First-principles data

Task: estimate the r²SCAN result for Sr2CdBi2 (Cmc21, no. 36).
Answer: energy of formation -0.89 eV per atom

Q: What does HSE give for manganese monogermanide (P6/mmm, no. 191) (remark: doubtful; without LO-TO splitting)?
A: The top optical phonon is 303 cm⁻¹.

Task: estimate the MS0 result for PtCdAg2 (P4mm, no. 99).
Answer: energy of formation -0.07 eV per atom

Task: estimate the r2SCAN+D3(BJ) result for PbZn3S2Se2 (Cmm2, no. 35) (remark: doubtful: it includes the strain energy of another functional's geometry).
Answer: energy of formation -0.72 eV per atom

In experiments on Pd (Fm-3m), the resistivity is 10.73 μΩ cm (polycrystal, 298 K). In experiments on Pd (fcc, Fm-3m), the resistivity is 10.8 μΩ cm (273 K).
Task: estimate the GGA-PBEsol result for palladium (R-3m, no. 166).
Answer: resistivity from phonons at 300 K (in the basal plane) 13.00 μΩ cm, resistivity from phonons at 300 K (along c) 21.77 μΩ cm, electron-phonon coupling constant λ 0.424 and electrons' mean free path at 300 K 4.665 nm

Task: estimate the rev-vdW-DF2 result for Cd2Zn5STe6 (R3m, no. 160) (remark: doubtful: it includes the strain energy of another functional's geometry).
Answer: energy of formation -0.42 eV per atom

Task: estimate the rVV10 result for InGeTe3 (P-31m, no. 162).
Answer: shear modulus (Hill average) 13.17 GPa, Young's modulus (Hill average) 33.96 GPa, elastic constant C11 64.33 GPa, elastic constant C12 23.33 GPa, elastic constant C13 13.64 GPa and elastic constant C33 31.32 GPa

Task: estimate the GGA-PBEsol result for Sr2AuO2Br (R-3m, no. 166) (remark: without LO-TO splitting).
Answer: top optical phonon 595 cm⁻¹

Q: What does PET-MAD-S 1.6 (machine-learned potential) give for diyttrium triselenide (R-3c, no. 167)?
A: The energy of formation is -2.19 eV per atom.

Q: What does r²SCAN give for Ba2Mn2FeCoP4 (C222, no. 21) (P = 9 GPa)?
A: The lowest optical phonon at the zone centre (negative if imaginary) is 110.9 cm⁻¹.

Q: What does N12 give for In3Ga2P4Sb (R3m) (+1.6% biaxial strain in the (0001) plane)?
A: The lowest optical phonon at the zone centre (negative if imaginary) is 26.24 cm⁻¹.

Task: estimate the r²SCAN result for MgZnS2 (P3m1, no. 156) (uniaxial strain ε = +3% along [1-100]).
Answer: volume 21.4 Å³ per atom

Q: What does HSE06+D3 give for phosphorus(III) chloride (P63, no. 173) (P = 1 GPa)?
A: The lattice constant a is 6.355 Å, the lattice constant c is 6.456 Å, the density is 2.020 g/cm³, the mean distance to the nearest neighbour is 2.040 Å, the shortest distance from Cl to its first shell of neighbours is 2.040 Å and the longest distance from Cl to its first shell of neighbours is 2.040 Å.

Q: What does GGA-PBEsol give for LuWN3 (P21/m)?
A: The hole mass (harmonic mean over directions) is 0.689 m_e, the shear modulus (Hill average) is 44.66 GPa, the Young's modulus (Hill average) is 114.2 GPa, the Poisson's ratio (Hill average) is 0.279 and the longitudinal speed of sound in a polycrystal is 4.003 km/s.

Q: What does r²SCAN give for TiVN (P4/nmm, no. 129)?
A: The resistivity from phonons at 300 K (in the basal plane) is 14.32 μΩ cm, the resistivity from phonons at 300 K (along c) is 22.13 μΩ cm, the electron-phonon coupling constant λ is 0.339 and the electrons' mean free path at 300 K is 7.962 nm.

Task: estimate the r²SCAN result for Pt2AgGa (P4/mmm, no. 123).
Answer: energy of formation -0.43 eV per atom

Q: What does GGA-PBEsol give for Rb2SrCd2S4 (C2/m, no. 12) (remark: without LO-TO splitting)?
A: The top optical phonon is 293 cm⁻¹.

Task: estimate the HSE result for Ta2W4Ti (R-3m, no. 166).
Answer: elastic constant C33 415.5 GPa, elastic constant C44 77.65 GPa, Poisson's ratio (Hill average) 0.343, longitudinal speed of sound in a polycrystal 4.751 km/s, transverse speed of sound in a polycrystal 2.322 km/s and elastic Debye temperature 305.6 K

Q: What does GGA-PBEsol give for L10 PtPd (P4/mmm, no. 123)?
A: The density of states within about 0.2 eV of the Fermi level is 1.811 states/eV per atom, the mean Fermi velocity is 3.455 10⁵ m/s, the Drude plasma energy (mean over directions) is 7.840 eV, the Drude plasma energy (in the basal plane) is 7.962 eV, the Drude plasma energy (along c) is 7.589 eV and the resistivity times mean free path, ρλ (mean over directions) is 3.999 10⁻¹⁶ Ω m².

Task: estimate the r²SCAN result for BeHgZn2S4 (R3m, no. 160) (uniaxial strain ε = -0.75% along [1-100]).
Answer: calculated band gap 1.39 eV

Task: estimate the PET-OMat-S (machine-learned potential) result for LaScAl2 (P4/mmm, no. 123).
Answer: bulk modulus 61 GPa

Q: What does AM05 give for Be4TeSe3 (Amm2, no. 38) (remark: doubtful: it includes the strain energy of another functional's geometry)?
A: The energy of formation is -0.57 eV per atom.

Task: estimate the PET-OMat-S+D3(BJ) (machine-learned potential) result for Cs2LiInI4 (P2/m, no. 10) (remark: without LO-TO splitting).
Answer: top optical phonon 157 cm⁻¹

Q: What does GGA-PBEsol give for Ti2VPd (P42/mmc, no. 131)?
A: The calculated band gap is 0.00 eV.